Computed values

Nb8In [I4/mmm] | r2SCAN+SOC | electronic density of states near the Fermi level (within about 0.2 eV) 1.029 states/eV per atom
LaIrFeB2 [I-4m2, #119], constrained to the ScIrFeB2 lattice | r²SCAN | electronic density of states near the Fermi level (within about 0.2 eV) 0.626 states/eV per atom
CuGaSb [I4mm, #107] | r2SCAN+D3(BJ) | electronic density of states near the Fermi level (within about 0.2 eV) 0.379 states/eV per atom | average band velocity magnitude at E_F 9.442 10⁵ m/s
B2 CoFe [Pm-3m, #221], under biaxial strain of +4.5% in the (110) plane | HSEsol | electronic density of states near the Fermi level (within about 0.2 eV) 0.152 states/eV per atom | spin polarization near the Fermi level 53.17 % | maximum spin magnetic moment on a single atom 3.323 μ_B [observed: unstrained CoFe (Pm-3m): ordered moment 2.9 μB (for Fe)]
Sc2Rh4Ag2B [I4/mmm] | r²SCAN | electronic density of states near the Fermi level (within about 0.2 eV) 0.265 states/eV per atom
Sc2RuPd [Fm-3m, #225] | LDA | electronic density of states near the Fermi level (within about 0.2 eV) 0.390 states/eV per atom | average band velocity magnitude at E_F 4.724 10⁵ m/s
Y4LuP5 [I4/m, #87], under biaxial strain of +3% in the (001) plane | OFR2 | electronic density of states near the Fermi level (within about 0.2 eV) 0.087 states/eV per atom | E_strained − E_unstrained 26.14 meV/atom | direction-averaged in-plane stress σ_ip (positive for tension) 6.092 GPa
Ag4Bi [C2/m, #12], constrained to the Ag4Sn lattice | r²SCAN | electronic density of states near the Fermi level (within about 0.2 eV) 0.249 states/eV per atom | isotropic shear modulus μ (Hill approximation) 24.89 GPa | isotropic Young's modulus in the Voigt–Reuss–Hill (VRH) scheme 69.83 GPa | Hill-averaged Poisson ratio 0.403 | isotropic aggregate V_P 3.642 km/s | polycrystalline shear wave velocity 1.470 km/s
Zn3Sb2 [R-3c, #167] | HSE06 | electronic density of states near the Fermi level (within about 0.2 eV) 0.055 states/eV per atom
NbCuAl [Imma, #74] | HSE06 | electronic density of states near the Fermi level (within about 0.2 eV) 0.394 states/eV per atom
WIrCo2 [Cmcm], +1.6% biaxial strain in the (010) plane | r2SCAN-L | electronic density of states near the Fermi level (within about 0.2 eV) 0.603 states/eV per atom | spin polarization near the Fermi level 10.78 % | maximum spin magnetic moment on a single atom 0.688 μ_B
Ti2Fe [I4/mmm, #139] | SCAN | electronic density of states near the Fermi level (within about 0.2 eV) 1.085 states/eV per atom | average band velocity magnitude at E_F 2.619 10⁵ m/s